[PBEsol] Sr₂TiNbSe₆ (No. 164): density ρ = 5.475 g/cc, average nearest-neighbour interatomic distance = 2.733 Å, unit-cell parameter a = 6.903 Å, length of lattice vector c = 5.805 Å, mean Sr-site bond distance (CN = 12) = 3.454 Å